Crystal, Case, Method, Remark, "Energy of the transition state less that on the clean surface, both relative to the gas [eV]"
the reaction Ni(CH2CHCH2)(Cp)* → Ni(CH2CHCH2)* + (Cp)* on Ni/Si-terminated NiSi(111) precovered with 4.3 I per nm², 1.16 nm² cell, rev-vdW-DF2, "this method missed its lab check on clean surfaces' barriers; the layer rearranges into a higher form than its reference, and a lower one may exist; the clean surface was searched harder than the layer; DFT didn't follow the whole path; it binds differently on the clean surface; the clean surface's value is doubtful", 1.39
(CH3)2NNH2* → N(CH3)2* + NH2* on the Ir(111) surface with 1.9 (EtCp) nm⁻² preadsorbed, surface cell area 1.61 nm², RPBE//rev-vdW-DF2, the clean surface's cell may differ in width, 0.59